Computed values

crystal, case, theory, result
second transition state for hydrolysis of the Ga–Sb bond in the GaSb cluster model Ga(OH)2(H2O)-SbH2 in water, "3 further explicit waters, in pure water, hydrolysis; at this point: Ga-O forms and Ga-Sb breaks", B3LYP-D4/C-PCM, "distance between the central Ga and the leaving Sb 2.737 angstrom; imaginary frequency magnitude 80 cm⁻¹; d(Ga–O) of the forming bond 2.781 angstrom; ∠(forming bond, bond to LG) 170 deg"
second transition state for hydrolysis of the Ga–Sb bond in the GaSb cluster model GaCl2(H2O)-SbH2 in water, "3 further explicit waters, in pure water, hydrolysis; at this point: Ga-Sb breaks", B3LYP-D4/C-PCM, distance between the central Ga and the leaving Sb 3.025 angstrom; imaginary frequency magnitude 73 cm⁻¹
transition state in the aqueous cleavage of the Ga-Sb bond of GaCl2(H2O)-SbH2 (a cluster model of GaSb) by H3PO4, "3 further explicit waters, etchant at 1 mol/L, direct path with no adduct; at this point: Ga-O forms, Ga-Sb breaks and 2 H transfers", B3LYP-D4/C-PCM, "distance between the central Ga and the leaving Sb 2.652 angstrom; imaginary frequency magnitude 954 cm⁻¹; d(Ga–O) of the forming bond 2.037 angstrom; ∠(forming bond, bond to LG) 90 deg"
the second transition state in the aqueous cleavage of the Ga-Sb bond of Ga(OH)2(H2O)-SbH2 (a cluster model of GaSb) by HF, "3 further explicit waters, etchant at 1 mol/L, a path on which the metal first binds the new group; at this point: Ga-Sb breaks", B3LYP-D4/C-PCM, distance between the central Ga and the leaving Sb 3.692 angstrom; imaginary frequency magnitude 58 cm⁻¹
intermediate IM2 in the attack of HCl on Ga(OH)2(H2O)-SbH2 (a molecular model of GaSb) leading to Ga–Sb cleavage in water, "3 further explicit waters, etchant at 1 mol/L, its parts already together, a path on which the metal first binds the new group; at this point: with the bond whole and a new group other than water on the metal", B3LYP-D4/C-PCM, distance between the central Ga and the leaving Sb 2.677 angstrom; Ga-Cl bond length (entering group) 2.222 angstrom; entering group–reaction centre–leaving group bond angle 110 deg
the third transition state in the aqueous cleavage of the Ga-Sb bond of Ga(OH)2(H2O)-SbH2 (a cluster model of GaSb) by H3PO4, "3 further explicit waters, etchant at 1 mol/L, a path on which the metal first binds the new group; at this point: Ga-Sb breaks", B3LYP-D4/C-PCM, distance between the central Ga and the leaving Sb 3.138 angstrom; imaginary frequency magnitude 80 cm⁻¹
third transition state in the aqueous oxidation of the Ga-Sb bond of GaCl2(H2O)-SbH2 (a cluster model of GaSb) by Br2, "3 further explicit waters, etchant at 1 mol/L, multistep oxidation; at this point: Ga-Sb breaks", B3LYP-D4/C-PCM, distance between the central Ga and the leaving Sb 3.097 angstrom; imaginary frequency magnitude 75 cm⁻¹
second transition state in the aqueous oxidation of the Ga-Sb bond of GaCl2(H2O)-SbH2 (a cluster model of GaSb) by H2O2, "3 further explicit waters, etchant at 1 mol/L, multistep oxidation; at this point: Ga-O forms and Ga-Sb breaks", B3LYP-D4/C-PCM, "distance between the central Ga and the leaving Sb 2.765 angstrom; imaginary frequency magnitude 82 cm⁻¹; d(Ga–O) of the forming bond 2.967 angstrom; ∠(forming bond, bond to LG) 176 deg"
second transition state in the aqueous oxidation of the Ga-Sb bond of Ga(OH)2(H2O)-SbH2 (a cluster model of GaSb) by H2O2, "3 further explicit waters, etchant at 1 mol/L, multistep oxidation; at this point: Ga-O forms, Sb-O forms, Ga-Sb breaks and O-O breaks", B3LYP-D4/C-PCM, "distance between the central Ga and the leaving Sb 2.717 angstrom; imaginary frequency magnitude 535 cm⁻¹; d(Ga–O) of the forming bond 3.140 angstrom; ∠(forming bond, bond to LG) 103 deg"
TS2 for Ga–Sb bond cleavage in Ga(OH)2(H2O)-SbH2 (GaSb cluster model) by aqueous OH⁻, "3 further explicit waters, etchant at 1 mol/L, hydrolysis; at this point: H transfer", B3LYP-D4/C-PCM, distance between the central Ga and the leaving Sb 4.208 angstrom; imaginary frequency magnitude 1286 cm⁻¹